Simulation summary

## an isolated pair of neutral Na and Nb atoms, lowest electronic state found, relative to the separate atoms
scalar-relativistic CCSD(T) results
remark: not checked against measurements
pair interaction energy at an interatomic distance of 1.2 Å: 38.34 eV
pair interaction energy at an interatomic distance of 1.3 Å: 25.40 eV
pair interaction energy at an interatomic distance of 1.4 Å: 16.82 eV
pair interaction energy at an interatomic distance of 1.5 Å: 11.19 eV

## single gas-phase pair of neutral Fe and Rh atoms, lowest electronic state found, relative to the separated-atom limit
scalar-relativistic CCSD(T) results
remark: not checked against measurements
pair interaction energy at an interatomic distance of 1.3 Å: 21.69 eV
pair interaction energy at an interatomic distance of 1.4 Å: 12.58 eV
pair interaction energy at an interatomic distance of 1.6 Å: 3.059 eV

## single gas-phase pair of neutral He and Re atoms, lowest electronic state found, relative to the separated-atom limit
scalar-relativistic PBE0 results
remark: not checked against measurements; lacks spin-orbit coupling, which matters here
pair interaction energy at an interatomic distance of 1.2 Å: 8.417 eV
pair interaction energy at an interatomic distance of 1.3 Å: 5.695 eV
pair interaction energy at an interatomic distance of 1.4 Å: 4.125 eV
pair interaction energy at an interatomic distance of 1.5 Å: 3.262 eV
pair interaction energy at an interatomic distance of 1.6 Å: 2.404 eV
pair interaction energy at an interatomic distance of 1.8 Å: 1.408 eV

## single gas-phase pair of neutral Rb and Tc atoms, lowest electronic state found, relative to the separated-atom limit
scalar-relativistic MP2 results
remark: not checked against measurements; less sure, as one determinant describes the pair poorly
pair interaction energy at an interatomic distance of 2.4 Å: 0.800 eV
pair interaction energy at an interatomic distance of 2.6 Å: 0.232 eV
pair interaction energy at an interatomic distance of 2.8 Å: -0.114 eV